DFT results

Task: estimate the r²SCAN+SOC result for LuAgSn (space group P31m).
Answer: electronic DOS in a window of about ±0.4 eV centered on the Fermi energy 0.157 states/eV per atom

Task: estimate the DFT (LDA) result for Sn4As3S (space group Cmmm, orthorhombic).
Answer: electronic DOS in a window of about ±0.4 eV centered on the Fermi energy 0.422 states/eV per atom

Task: estimate the SOGGA result for a neutral yttrium monovacancy (V_Y) in YMnAlS4 (space group Imma, orthorhombic) (28-atom cell) (remark: not the ground state).
Answer: electronic DOS in a window of about ±0.4 eV centered on the Fermi energy 0.259 states/eV per atom, spin polarization around the Fermi energy 76.63 %, total magnetization of the cell 16.82 μ_B and maximum atom-resolved spin moment 3.816 μ_B

Task: estimate the DFT-HSE06 result for gallium incorporated on the zinc sublattice (Ga_Zn) in Sr2Ag3Zn (space group Fmmm, orthorhombic) (1 in 6).
Answer: electronic DOS in a window of about ±0.4 eV centered on the Fermi energy 0.463 states/eV per atom

Q: What does SCAN give for a neutral molybdenum monovacancy (V_Mo) in TaMoS4 (space group P-6m2, hexagonal) (24-atom cell)?
A: The electronic DOS in a window of about ±0.4 eV centered on the Fermi energy is 0.655 states/eV per atom.

Q: What does DFT-r2SCAN give for neutral antisite neptunium on the aluminum sublattice (Np_Al) in NpAl2 (space group Fd-3m, cubic) (24-atom cell) (remark: doubtful: the cells may be in different spin or electronic states, so their differences needn't come from the stated change)?
A: The electronic DOS in a window of about ±0.4 eV centered on the Fermi energy is 0.911 states/eV per atom, the spin polarization around the Fermi energy is 27.41 %, the total magnetization of the cell is 31.47 μ_B and the maximum atom-resolved spin moment is 3.937 μ_B.

Q: What does DFT-PBEsol give for niobium incorporated on the vanadium sublattice (Nb_V) in WTiV2O8 (space group Cmmm, orthorhombic) (1 in 4)?
A: The electronic DOS in a window of about ±0.4 eV centered on the Fermi energy is 0.467 states/eV per atom, the spin polarization around the Fermi energy is 37.15 %, the total magnetization of the cell is 6.052 μ_B and the maximum atom-resolved spin moment is 1.429 μ_B.

Q: What does r²SCAN+rVV10 give for Ag6Cu5Al (space group Amm2, orthorhombic)?
A: The electronic DOS in a window of about ±0.4 eV centered on the Fermi energy is 0.299 states/eV per atom.

Task: estimate the DFT-PBEsol result for manganese incorporated on the iron sublattice (Mn_Fe) (next to 3 Co, 6 Fe and 3 Ni) in Fe2Co5Ni3 (space group P3m1, trigonal) (25% Mn).
Answer: electronic DOS in a window of about ±0.4 eV centered on the Fermi energy 1.355 states/eV per atom, spin polarization around the Fermi energy -24.00 %, total magnetization of the cell 22.83 μ_B and maximum atom-resolved spin moment 2.121 μ_B

Q: What does DFT (LDA) give for HfTi3Ga2 (space group Pmc21)?
A: The electronic DOS in a window of about ±0.4 eV centered on the Fermi energy is 1.225 states/eV per atom.

Task: estimate the DFT (LDA) result for ZnSnCSe (space group I2_12_12_1, orthorhombic).
Answer: electronic DOS in a window of about ±0.4 eV centered on the Fermi energy 0.063 states/eV per atom

Task: estimate the OFR2 result for a neutral hafnium monovacancy (V_Hf) (site 2 of 2) in Hf3Rh2NiInAl2 (space group Cm, monoclinic) (27-atom cell).
Answer: electronic DOS in a window of about ±0.4 eV centered on the Fermi energy 0.583 states/eV per atom

Task: estimate the DFT-r2SCAN result for a neutral Au-on-Hf antisite in HfAu2 (space group I4/mmm) (27-atom cell).
Answer: electronic DOS in a window of about ±0.4 eV centered on the Fermi energy 0.289 states/eV per atom

Q: What does DFT-r2SCAN give for Sb substituting for Mo in TiMoAlN (space group P63mc) (1 in 8)?
A: The electronic DOS in a window of about ±0.4 eV centered on the Fermi energy is 0.596 states/eV per atom.

Q: What does DFT-PBEsol give for neutral antisite hafnium on the aluminum sublattice (Hf_Al) in Hf4AlC2Te (space group P-6m2, hexagonal) (32-atom cell)?
A: The electronic DOS in a window of about ±0.4 eV centered on the Fermi energy is 0.390 states/eV per atom.

Q: What does DFT-r2SCAN give for a neutral aluminum monovacancy (V_Al) in Ag5Al (space group P4/mmm, tetragonal) (24-atom cell) (remark: doubtful)?
A: The electronic DOS in a window of about ±0.4 eV centered on the Fermi energy is 0.301 states/eV per atom.

Task: estimate the DFT-HSE06 result for a neutral magnesium monovacancy (V_Mg) in MgYPd2 (space group P4/mmm, tetragonal) (32-atom cell).
Answer: electronic DOS in a window of about ±0.4 eV centered on the Fermi energy 0.344 states/eV per atom

Task: estimate the DFT-PBEsol result for Cu substituting for Mg (next to 4 Ir, 4 Mg and 3 Si) in Mg3Ir2ZnSi2 (space group P3m1) (1 in 12).
Answer: electronic DOS in a window of about ±0.4 eV centered on the Fermi energy 0.302 states/eV per atom

Task: estimate the r²SCAN+D3(BJ)-ATM result for a neutral Ar interstitial in Zr3S (space group P1) (32-atom cell).
Answer: electronic DOS in a window of about ±0.4 eV centered on the Fermi energy 0.706 states/eV per atom

Q: What does DFT-PBEsol give for a neutral Li vacancy in LiIr2AgO6 (space group R3) (40-atom cell)?
A: The electronic DOS in a window of about ±0.4 eV centered on the Fermi energy is 0.676 states/eV per atom.

Q: What does HLE17 give for LuPd2Si2 (space group I4/mmm, tetragonal)?
A: The electronic DOS in a window of about ±0.4 eV centered on the Fermi energy is 0.406 states/eV per atom.

Q: What does DFT-r2SCAN give for oxygen incorporated on the nitrogen sublattice (O_N) (site 1 of 2) in Mn4ZnN3 (space group P6_3/mmc, hexagonal) (5.56% O)?
A: The electronic DOS in a window of about ±0.4 eV centered on the Fermi energy is 0.480 states/eV per atom, the spin polarization around the Fermi energy is 13.90 %, the total magnetization of the cell is 87.26 μ_B and the maximum atom-resolved spin moment is 3.575 μ_B.

Q: What does optB88-vdW give for niobium incorporated on the platinum sublattice (Nb_Pt) in L12 Pt3Ag (space group Pm-3m, cubic) (1 in 24)?
A: The electronic DOS in a window of about ±0.4 eV centered on the Fermi energy is 0.771 states/eV per atom.

Task: estimate the SCAN+rVV10 result for a neutral N interstitial in Y2Pt8P (space group Cm) (33-atom cell).
Answer: electronic DOS in a window of about ±0.4 eV centered on the Fermi energy 0.410 states/eV per atom

Q: What does DFT (LDA) give for Y3IrNi2Al3 (space group P-62m, hexagonal)?
A: The electronic DOS in a window of about ±0.4 eV centered on the Fermi energy is 0.788 states/eV per atom.

Task: estimate the TM result for ordered Sn1.5Si1.5C (space group Pmm2, orthorhombic).
Answer: electronic DOS in a window of about ±0.4 eV centered on the Fermi energy 0.187 states/eV per atom

Q: What does HSE12s give for antimony incorporated on the tin sublattice (Sb_Sn) in Y5Sn3 (space group P6_3/mcm, hexagonal) (1 in 12)?
A: The electronic DOS in a window of about ±0.4 eV centered on the Fermi energy is 0.519 states/eV per atom.

Q: What does DFT (LDA) give for a neutral Y vacancy (next to 3 As, 1 Ge and 2 S) in Y8GeAs4S3 (space group R-3m) (32-atom cell)?
A: The electronic DOS in a window of about ±0.4 eV centered on the Fermi energy is 0.249 states/eV per atom.

Task: estimate the TM result for Ti4PdS8 (space group C2/m).
Answer: electronic DOS in a window of about ±0.4 eV centered on the Fermi energy 0.368 states/eV per atom

Q: What does rev-vdW-DF2 give for Mo substituting for Ir in B2 IrAl (space group Pm-3m) (25% Mo)?
A: The electronic DOS in a window of about ±0.4 eV centered on the Fermi energy is 0.637 states/eV per atom.

Task: estimate the DFT-r2SCAN result for Pd4Cu3Ga (space group I4/mmm, tetragonal).
Answer: electronic DOS in a window of about ±0.4 eV centered on the Fermi energy 0.261 states/eV per atom

Task: estimate the r²SCAN+rVV10 result for a neutral N interstitial in LaY3Te4 (space group Cmmm) (48-atom cell).
Answer: electronic DOS in a window of about ±0.4 eV centered on the Fermi energy 0.557 states/eV per atom